Simulation summary

La2HfVN5 (space group Cmc21) | DFT-r2SCAN | formation energy -1.60 eV per atom
Ba2Bi3 (space group P4/mbm) | r2SCAN+rVV10 | mean Bader charge (Ba) 1.24 e | mean Bader charge (Bi) -0.83 e
Ce6BiS12 (space group R-3) | r2SCAN+rVV10 | sizes of spin moments (with spin-orbit coupling, Ce) 0.56 μB | net spin moment (with spin-orbit coupling) 2.92 μB per formula unit
La2RuCu (space group P21/m) | DFT-r2SCAN | field gradient Vzz (Ru) -6.52 ×10²¹ V/m² | field gradient's asymmetry (Ru) 0.44 | quadrupole coupling size (Ru) 72.5 MHz | highest NQR line (Ru) 21.0 MHz | field gradient Vzz (Cu) 5.54 ×10²¹ V/m² | field gradient's asymmetry (Cu) 0.21
antifluorite Na2Te | r2SCAN + SOC | valence split off energy 0.74 eV | valence spin splitting 0.00 meV | valence spin splitting coefficient α 0.00 eV Å | conduction spin splitting 0.00 meV | conduction spin splitting coefficient α 0.00 eV Å
Mo2CrB2 (space group P4/mbm) | DFT-r2SCAN | mean Bader charge (Mo) 0.66 e | mean Bader charge (Cr) 0.59 e | mean Bader charge (B) -0.96 e
ThPaO4 (space group R-3m) | DFT-HSE06 | calculated least direct gap 1.57 eV
CmPoCl (space group Pnma) | r2SCAN+rVV10 | net moment 0.00 μB per formula unit